Formula & Case & Method & Result \\
\hline
gaseous AlH(NCO) & name: hydrido(isocyanato)aluminium & ωB97M-V//ωB97X-D3(BJ) & Al 3p share of the orbital emptied by vertical ionization 37 %; Al 3s share of the orbital emptied by vertical ionization 34 %; H 1s share of the orbital emptied by vertical ionization 13 %; N 2p share of the orbital emptied by vertical ionization 4 %; share of the orbital emptied by vertical ionization that lies outside the free atoms' occupied shells 6 %; root-mean-square radius of the orbital emptied by vertical ionization 1.8 Å \\
gaseous AlH(vinyl) & name: hydrido(vinyl)aluminium & ωB97M-V//ωB97X-D3(BJ) & Al 3p share of the orbital emptied by vertical ionization 48 %; Al 3s share of the orbital emptied by vertical ionization 26 %; H 1s share of the orbital emptied by vertical ionization 10 %; C 2p share of the orbital emptied by vertical ionization 7 %; share of the orbital emptied by vertical ionization that lies outside the free atoms' occupied shells 6 %; root-mean-square radius of the orbital emptied by vertical ionization 1.8 Å \\
gaseous AlMe2(NH3) & name: amminedimethylaluminium & ωB97M-V//ωB97X-D3(BJ) & Al 3p share of the orbital emptied by vertical ionization 47 %; Al 3s share of the orbital emptied by vertical ionization 24 %; C 2p share of the orbital emptied by vertical ionization 8 %; H 1s share of the orbital emptied by vertical ionization 8 %; share of the orbital emptied by vertical ionization that lies outside the free atoms' occupied shells 9 %; root-mean-square radius of the orbital emptied by vertical ionization 1.9 Å \\
gaseous AlH2(OH2) & name: aquadihydridoaluminium & ωB97M-V//ωB97X-D3(BJ) & Al 3p share of the orbital emptied by vertical ionization 58 %; Al 3s share of the orbital emptied by vertical ionization 22 %; H 1s share of the orbital emptied by vertical ionization 13 %; share of the orbital emptied by vertical ionization that lies outside the free atoms' occupied shells 7 %; root-mean-square radius of the orbital emptied by vertical ionization 1.8 Å \\